LiTl3Ga3Bi in P4mm, +1.2% shear strain between [110] and [001] by PBEsol → energy difference ΔE with respect to the unstrained lattice 0.070 meV atom⁻¹, tangential stress 0.173 GPa
ordered GaTe0.125Se0.875 in P3m1, -1.6% (0001) biaxial strain by PET-OMat-S+D3(BJ) (machine-learned potential) → energy difference ΔE with respect to the unstrained lattice 4.379 meV atom⁻¹, average in-plane normal stress (+ tensile, − compressive) -1.794 GPa
GaAl2Sb3 in P3m1, uniaxially strained by +2.4% along [0001], zero transverse strain by PBE → energy difference ΔE with respect to the unstrained lattice 5.007 meV atom⁻¹, uniaxial tensile stress (negative in compression) 2.220 GPa
WSeTe, two-dimensional crystal, +1.2% in-plane biaxial strain by PET-MAD-S 1.6 (machine-learned potential) → energy difference ΔE with respect to the unstrained lattice 3.071 meV atom⁻¹, mean in-plane stress (σ_xx + σ_yy)/2 (negative in compression) 1.179 N/m